ScBiMn2O6 (R3, rhombohedral); LDA; net magnetic moment μ: 0.8 μB/atom
MnPbO3 (R-3c, rhombohedral), pressure: 2.5 GPa; r2SCAN; net magnetic moment μ: 0.6 μB/atom
Cs3Fe2ZnF9 (P6_3/mmc, hexagonal); r2SCAN; net magnetic moment μ: 0.0 μB/atom
MnCoNi6 (Pmm2, orthorhombic), +1.5% strain applied along the [001] axis; PBE; net magnetic moment μ: 1.1 μB/atom
AgInV2O6 (P4/mmm, tetragonal); PBE (remark: doubtful); net magnetic moment μ: 0.1 μB/atom
CoC2N2S2, atomically thin sheet, in-plane uniaxial ε = +6%, ⊥ shortest lattice translation; PBE; net magnetic moment μ: 0.1 μB/atom
Zr5VN6 (C2/m, monoclinic); PBEsol; net magnetic moment μ: 0.1 μB/atom
LiCo4Au2Cd (Pmmm); PBE; net magnetic moment μ: 0.8 μB/atom
TiCrO3 (R32, rhombohedral), biaxially strained by +1% in the (0001) plane; PBE; net magnetic moment μ: 0.4 μB/atom
Heusler MnNi2Ge; PBEsol; net magnetic moment μ: 1.0 μB/atom
L10 MnGa (P4/mmm), at 3 GPa; PW91; net magnetic moment μ: 1.2 μB/atom
NiI2 (C2/m, monoclinic); rVV10; net magnetic moment μ: 0.0 μB/atom
NbCrSe2 (P-6m2, hexagonal), biaxially strained by +2% in the (10-10) plane; RPBE (remark: not the ground state); net magnetic moment μ: 1.1 μB/atom
MgFeO2 (R-3m, rhombohedral), biaxially strained by +0.8% in the (0001) plane; PBE; net magnetic moment μ: 1.0 μB/atom
VMnFe4 (P-6m2, hexagonal); PBEsol (remark: doubtful); net magnetic moment μ: 1.1 μB/atom
Ru4Co (R-3m, rhombohedral), biaxially strained by -2.4% in the (0001) plane; PBE; net magnetic moment μ: 0.3 μB/atom